Calculated properties

With r2SCAN, we obtain for HfZrTi2O8 (C222) a longest Zr bond length in the first coordination shell of 2.166 Å.
Calculations on Co<sub>5</sub>RuZrGe<sub>6</sub> (Cmm2, orthorhombic) with PBEsol yield a longest Zr bond length in the first coordination shell of 3.225 Å.
With r2SCAN, we obtain for Ti<sub>3</sub>ZrSi<sub>4</sub> (P2<sub>1</sub>/m, monoclinic) (+0.75% [010] uniaxial strain) a longest Zr bond length in the first coordination shell of 2.846 Å and an average lateral strain of -0.217 %.
With PBEsol, we obtain for ZrTaGe2 (Pmm2) (at 10 GPa) a longest Zr bond length in the first coordination shell of 3.016 Å and a volume change of -5.867 %.
With PBEsol, we obtain for KScZr2O6 (Pmm2) (at 12 GPa) a longest Zr bond length in the first coordination shell of 2.062 Å and a volume change of -9.618 %.
With PBEsol, we obtain for TaZrSiGe (Pmm2, orthorhombic) (-1% (010) biaxial strain) a longest Zr bond length in the first coordination shell of 3.181 Å and an out-of-plane strain normal to (010) of 1.007 %.
Calculations on Ti<sub>2</sub>ZrPb<sub>3</sub>O<sub>9</sub> (Cm, monoclinic) (-0.5% (001) biaxial strain) with PBEsol yield a longest Zr bond length in the first coordination shell of 2.286 Å and an out-of-plane strain normal to (001) of 0.292 %.
Calculations on TiZr<sub>4</sub>HfN<sub>6</sub> (Cm, monoclinic) (-2.4% (100) biaxial strain) with PBE yield a longest Zr bond length in the first coordination shell of 2.365 Å and an out-of-plane strain normal to (100) of 2.167 %.